RPBE//rev-vdW-DF2 gives SiCl₄* → SiCl₃* + Cl* on Ru/Si-terminated CsCl-type RuSi(110) with 6.2 Cl/nm² preadsorbed (surface cell area 0.97 nm²) (remark: the search may have missed a lower arrangement of the layer; DFT didn't follow the whole path; the clean surface's value is doubtful) an ETS(covered) − ETS(clean), both relative to the gas phase of 1.59 eV.
GGA-PBEsol gives phosphorus hopping between interstitial positions in cuprite (Cu₂O) (path: the lowest for long-range travel, charge +1) (remark: a rival form or path lies close; not checked against measurements) a migration volume ΔVm = ∂Em/∂P of -8.9 Å³, a minimum ∂Em/∂ε_biax over orientations, (001) plane, tensile strain positive of -2 meV/%, a maximum ∂Em/∂ε_biax over orientations, (001) plane, tensile strain positive of 47 meV/%, a lowest (signed) strain coefficient of the migration energy among orientations, under uniaxial tension along [110] of -25 meV/% and a max. dE_m/dε over orientations (uniaxial stress ∥ [110], tensile ε > 0) of 25 meV/%.
transition-state theory on rev-vdW-DF2//r2SCAN+rVV10 gives the ligand transfer F* + CCl4 → Cl* + CFCl3, which hands Cl to a top Hf atom (originally bonded to 5 F and 3 O) on surface-fluorinated monoclinic HfO₂(1̄11) (F coverage: 18.3 atoms/nm²) (1.31 nm² surface cell) (remark: r2SCAN+rVV10 missed its lab check on barriers; a lower path may exist; the products lie above the transition state; the starting site has a lower form; the surface is metastable, as it has a lower form) a common logarithm of the reaction frequency per free site in s⁻¹ at 150 °C, gas supplied at 1 Torr of -8.3, a common logarithm of the reaction frequency per free site in s⁻¹ at 250 °C, gas supplied at 1 Torr of -6.4, a common logarithm of the reaction frequency per free site in s⁻¹ at 350 °C, gas supplied at 1 Torr of -5.1, a log10 of the first-order rate constant in s⁻¹ for reaction of the adsorbed reactant at 150 °C of -1.1, a log10 of the first-order rate constant in s⁻¹ for reaction of the adsorbed reactant at 250 °C of 1.4 and a log10 of the first-order rate constant in s⁻¹ for reaction of the adsorbed reactant at 350 °C of 3.1.
r²SCAN predicts that titanium substituting for Al at the Σ11 (113)[11̄0] symmetric tilt grain boundary in L1₂ Al₃Sc (boundary loaded with 0.9 solute atoms per nm²) (remark: the functionals differ on the solute's moment) has a Ti dopant magnetic moment of 1.35 μB.
PBE0-D3(BJ)//ωB97X-D3(BJ) gives the pre-reaction complex of the gas-phase protonolysis WOCl₄ + CH₃C(O)OH → WO(CH₃C(O)O)Cl₃ + HCl (spin-zero state) (remark: not checked against measurements) an enthalpy at 298 K with respect to the infinitely separated reactants of -75.1 kJ mol⁻¹.
HSE06-D3(BJ)//r2SCAN+rVV10 with a ωB97M-V cluster correction predicts that the etch step (*N)2(*NH)SiCl + HF(g) → (*N)2SiClF···*NH2 (HF adding across the Si-N back bond (to *NH)) on β-Si₃N₄(0001) with a mixed termination of 6.0 NH₂ nm⁻² and 6.0 NH nm⁻² (1.50 nm² surface cell) (remark: r2SCAN+rVV10 missed its lab check on barriers; a higher saddle may lie on the way) has an activation barrier relative to the adsorbed reactants of 1.71 eV.
r2SCAN+rVV10//rev-vdW-DF2 predicts that *CH₃OH + *I → *CH₃O + *HI on Mo(111) (remark: the same calculation in rev-vdW-DF2 missed its lab check) has an E_act vs. separately adsorbed reactants of 1.48 eV.
HSE06-D3(BJ)//r2SCAN+rVV10 predicts that the etch step HCl(g) → Cl (on 2 Sr) + H (on 1 OH), with the surface's Sr-O parted (HCl splitting its H-Cl bond, starting over Sr and O) on hydroxylated SrO-terminated (001) surface of tetragonal SrTiO₃ with 3.3 Sr–Sr bridging OH/nm² and 3.3 lattice OH/nm² (1.21 nm² surface cell) (remark: not checked against measurements; the surface is metastable, as it has a lower form) has a product energy with respect to the separated reactants of -1.81 eV and a ΔE_rxn for the same dissociation from isolated reactants to the lowest-energy product located (not necessarily the bonding shown in the equation) of -2.22 eV.
HSE06-D3(BJ)//r2SCAN+rVV10 predicts that the etch step (*Ge)(*GeH)2GeH + CF2(g) → (*Ge)(*GeH)GeH-CF2-*GeH (CF2 inserting into the Ge-Ge chain bond) on H/Ge(110) at a coverage of one H on every top-layer Ge atom (1.36 nm² surface cell) (remark: its k-points omit Γ, so the gap may be too wide) has a calculated thin-slab bandgap (before the etch step, surface states included) of 2.47 eV, a highest occupied orbital energy of the initial slab on the absolute vacuum scale of -5.13 eV, a vacuum-aligned LUMO level of the starting slab of -2.66 eV, a calculated electronic gap of the thin slab model at the TS geometry, counting surface states of 1.94 eV and a calculated Eg of the thin slab with adsorbed products, surface states included of 2.46 eV.
HSE06 predicts that F on O's site next to N on O's site in Si2N2O (space group Cmc21) (in its lowest form at each charge) (remark: the supercell may bias an open shell's anisotropy; not checked against measurements) has a dΔE_f/dε for (001) in-plane biaxial strain (positive in tension), q = +1, εF = 0 at the VBM of -37 meV/% and a ∂E_form/∂ε for [100] uniaxial loading with free lateral relaxation, tensile strain positive, charge +1, Fermi energy at the VBM of 20 meV/%.
r2SCAN+rVV10 predicts that the reaction GaCl3(g) → GaCl2* + Cl* (dissociative adsorption; GaCl2 goes to the Ga atom and Cl to the As atom) at two top atoms that face each other across a trough (bare Ga and bare As) on clean (110) face of GaAs (1.35 nm² surface cell) (remark: not checked against measurements) has an E_ads of the unreacted molecule (negative = bound) of -2.27 eV and an E_rxn (product vs. separated reactants) of -0.58 eV.
r2SCAN on HSE06 geometries gives Pt_Si-Zn_Si in Si (charge -1, spin 1/2, about Cs symmetry, nucleus: Si with 4 Si at 2.35 to 2.36 Å, 3.92 Å from the atom with the most spin, mean of 2 alike) (remark: sensitive to the k-mesh) a net unpaired spin inside the atomic Voronoi polyhedron of 0.033 electrons.
r²SCAN gives an H atom (neighbours Zn at 1.75 Å (which has 3 O), In at 2.20 Å (4 O); nearest O at 2.38 and 2.74 Å) at interstitial H (charge 0; as H on metal; nearest metals Zn at 1.8 Å, In at 2.2 Å, In at 2.8 Å, In at 3.0 Å and Zn at 3.1 Å) in a-In-Zn-O (cation ratio In:Zn = 5:1) (remark: a learned potential made the glass; the structure isn't a minimum in HSE06; this form is never the stable one in HSE06) a one-third of the trace of the ¹H hyperfine tensor of 732 MHz, a smallest-magnitude principal value of the ¹H hyperfine tensor of 731 MHz, a principal hyperfine parameter Aii of ¹H (second largest in magnitude) of 732 MHz and a principal ¹H hyperfine coupling constant of greatest magnitude of 734 MHz.
r2SCAN+rVV10 predicts that polar orthorhombic (Pca21) Hf₀.₇₅Zr₀.₂₅O₂ with Sr on 6.25% of the cation sites and compensating vacancies on 3.12% of the O sites (stress-free, single Hf₂₃Zr₇Sr₂O₆₂ special quasirandom structure, lowest-barrier path found without constraints for polarization reversal in 32 formula units) (remark: not checked against measurements) has a ferroelectric switching energy barrier of 21.9 meV per formula unit.
HSE06 on r2SCAN geometries gives an O atom (bonded to 2 In, 1 Ga and 1 Zn; 2.57 Å from the defect) at an O vacancy (charge +2; the missing O was bonded to 3 In; nearest metals In at 2.1 Å, In at 2.2 Å, In at 2.4 Å, Ga at 3.2 Å and In at 3.3 Å) in amorphous InGaZnO4 (remark: such values missed their lab check; a learned potential made the glass) a nuclear quadrupole coupling constant C_Q of ¹⁷O of -3.48 MHz.
PBEsol ΔSCF on r2SCAN geometries gives Hf_Al-Va_Al in AlN (charge -2, atom: Hf with 5 N at 1.93 to 2.49 Å, part of the defect) (remark: such values missed their lab check, which had only other elements; the frozen core may make Hf's shifts 10 to 20% too large) a Hf 4f XPS chemical shift vs. Hf on the Al site (q = +1) of -1.74 eV.
transition-state theory on r2SCAN+rVV10 gives the reaction Sn-O + NH3 → Sn-NH2 + H-O of one molecule with one Sn-O bond in SnO₂ in non-crystalline form (one typical bond, r = 2.06 Å, θ(Sn–O–Sn) = 119°/131° to it, nearest neighbors of attacked Sn: 5 O, of leaving O: 3 Sn) (remark: not checked against measurements; a learned potential made the glass; other bonds change too; the search is unsure in glasses with a metal; no tunnelling or back reaction) a log10(k/s⁻¹) at 400 °C, with the molecule already next to the bond of 8.6, a decadic logarithm of the rate in s⁻¹, normalised per bond, with the dissolved molecules in equilibrium with 1 bar of gas at 400 °C of -15.9, a log10(k/s⁻¹) at 900 °C, with the molecule already next to the bond of 10.6 and a decadic logarithm of the rate in s⁻¹, normalised per bond, with the dissolved molecules in equilibrium with 1 bar of gas at 900 °C of -7.3.
r²SCAN predicts that the Cl_Te defect in ZnTe (net spin moment: 1 μB for charge 0, 0 μB for charge -1) (remark: one charge is never the lowest (negative U); from an extrapolated curve; such values missed their lab check) has a reorganization energy in charge state -1, from the optimized geometry of charge state 0 of 1.56 eV.
HISS predicts that an In-vacancy defect near the interface of pseudomorphically strained In₀.₅Ga₀.₅As on InP(001) (8.1 Å from interface 1 on the In₀.₅Ga₀.₅As side, site with 4 As neighbors) (remark: one site in one model; a metastable level in HSE06; the defect moves or rebonds away from this site; not converged with the cell's size; the same calculation in HSE06 missed its lab check) has a thermodynamic charge transition level ε(+2/+1) referenced to the In₀.₅Ga₀.₅As valence band maximum of 0.05 eV.
PBEsol on r2SCAN geometries predicts that Na impurity in TaN (space group #187) (element-rich limits at μi = μi(pure element) or where a vacancy formation energy reaches zero, other compounds neglected) (remark: not checked against measurements; a structure wasn't relaxed in its final electronic state) has a Ta-rich equilibrium activation enthalpy of interstitial diffusion, with its most stable site as the zero of energy of 10.01 eV and a N-rich equilibrium activation enthalpy of interstitial diffusion, with its most stable site as the zero of energy of 12.68 eV.
harmonic transition-state theory on r2SCAN+rVV10//rev-vdW-DF2 predicts that the elementary step Ir(C₂H₄)* + * → Ir* + C₂H₄* on Ir(100) (remark: the same calculation in rev-vdW-DF2 missed its lab check on barriers; an earlier saddle may be higher) has a log10(kf/s⁻¹) at 200 °C of 5.1, a log10(kf/s⁻¹) at 300 °C of 6.4, a log10(kf/s⁻¹) at 400 °C of 7.2 and a log10 of the reverse rate constant in s⁻¹ at 300 °C, per site at unit coverages of 9.2.
TASK on r2SCAN+rVV10 geometries gives γ-InSe (R3m) with Cl on 3.12% of the Se sites (5.3×10²⁰ cm⁻³) (bulk layered crystal, periodic array of neutral dopants, site beside 3 In (in its layer's upper half, along z), at the undoped r2SCAN+rVV10 lattice, no spin-orbit coupling) (remark: not checked against measurements) a calculated host bandgap before doping of 1.483 eV.
ωB97X-D3(BJ) predicts that the gas-phase protolysis Al(CH3)2Cl + CH3CH2OH → Al(CH3CH2O)(CH3)Cl + CH4 has a length of the newly formed Al–O bond in the first product of 1.68 Å, a BO_Mayer(Al–O) of the new bond in product 1 of 1.21, a Hirshfeld charge of Al in the first product of 0.60 e, a H-C distance (new bond, second product) of 1.10 Å and a Mayer bond order between the newly bonded H and C atoms in the second product of 1.00.
rev-vdW-DF2 predicts that the reaction Ti(CH3)2Cp2* → Ti(CH3)2(Cp)* + (Cp)* on Si-terminated C54-TiSi2(111) precovered with 7.7 CH3 per nm² (surface cell area 1.82 nm²) (remark: this method missed its lab check on clean surfaces' barriers; the surface itself rearranges; only an estimate, as no saddle converged; it binds differently on the clean surface) has an ETS(covered) − ETS(clean), both relative to the gas phase of 1.78 eV.